Calculated properties

| compound | case | method | remark | ¹⁷O quadrupolar coupling constant C_Q [MHz] |
|---|---|---|---|---|
| amorphous indium gallium zinc oxide with an atomic ratio of In:Ga:Zn = 1:3:6 | O atom (bonded to 1 In and 2 Ga at 1.82 to 2.12 Å), defect-free, quenched sample 6 | LAK on r2SCAN geometries | such values missed their lab check; a learned potential made the glass | 4.60 |